Computed values

## HfCl4 on unpassivated, bare Ta(110), adsorbed without dissociation, 0.81/nm²
vdW-DF2 results
remark: partly dissociated, with a bond stretched by over 18%
shortest bond from adsorbate Hf to surface Ta: 2.87 Å

## HfF4 adsorbate on the unpassivated Ta-terminated θ-TaN(0001) surface, adsorbed without dissociation, 1.12/nm²
r²SCAN+rVV10 results
remark: the surface is metastable, as it has a lower form; at best metastable, as a reacted form is lower in r2SCAN+rVV10
shortest bond from adsorbate Hf to surface Ta: 2.77 Å
shortest bond from adsorbate F to surface Ta: 2.08 Å
largest change in Hf-F bond length on adsorption: 0.246 Å